First-principles data

Calculations on LuAlTa₂O₈ (P2) with DFT-PBEsol yield a mean bond length between the Al site and its 6 nearest neighbours of 1.960 Å.
With DFT-PBE, we obtain for YSc₆AlN₈ (C2/m) a mean bond length between the Al site and its 6 nearest neighbours of 2.194 Å.
Calculations on AlInN₂ (Cm) with DFT-PBEsol yield a mean bond length between the Al site and its 6 nearest neighbours of 2.111 Å.